Crystal	Symmetry	System	Method	Remark	net magnetic moment μ [Bohr magnetons per atom]	observed
CoNiFe14N4	I4/mmm	-	PBE	-	1.83	-
Ni4SiGeO8	F-43m, #216	-	HSE06	doubtful	0.57	-
MnCoP	Pnma, #62	(010) slab, 6.8 Å film	PBEsol	-	0.97	-
CoPd2Ni3	Amm2, #38	-	PBE	-	0.75	-
FeB	I4_1/amd, #141	(110) slab, 4.1 Å film	PBEsol	-	0.65	-
VAlO3	R-3	(0001) surface, 9.1 Å film	PBEsol	-	0.40	-
FeCoNiAl	P4mm, #99	-	PBE	-	1.11	-
K2RhF6	-	(10-10) film, about 10 Å thick, with Rb for the outermost K	r2SCAN	-	0.11	-
MnFe	Pm-3m	(110) surface, 5.9 Å film	rSCAN	-	2.36	-
Co	-	(111)-cut slab, about 10 Å thick	vdW-DF	-	1.63	-
Fe2RuCo3Ni6	Cm, #8	-	AM05	-	0.97	-
Ni	Fm-3m	(001) surface, 5.3 Å film	PBE	-	0.70	-
Fe	-	(001)-cut slab, about 14 Å thick, with Co for the outermost Fe	PBEsol	doubtful	0.93	-
CdCl2-type CoCl2	R-3m, #166	2D sheet, 3 layers	LDA (VWN)+U	-	1.00	-
VSn4S10	C2/m, #12	2D sheet, 2 layers	r2SCAN	-	0.07	-
CrCl3	P3_212, #153	2D sheet, 1 layer	LDA	-	0.75	-
TiNb2MnP2	Pmn2_1, #31	-	PBEsol	-	0.29	-
MgMnS2	Cm, #8	(010) slab, 7.3 Å film	SCAN	not the ground state	1.25	-
ScBi2FeO6	R3, #146	-	r2SCAN+rVV10	not the ground state	0.50	-
Heusler VMn2Al	Fm-3m, #225	-	PBE	doubtful	0.50	saturation moment per atom = 0.455 μB (L2_1)
Co2PtAl	I4/mmm, #139	-	PBEsol	-	0.67	-
CoAl	P-6m2	(11-20) surface, 5.4 Å film	PBEsol	-	0.33	-
EuPtGa3	Fmm2, #42	-	PBEsol	-	1.38	-
CoCu	P-6m2, #187	(11-20) slab, 3.7 Å film	PBEsol	-	0.90	-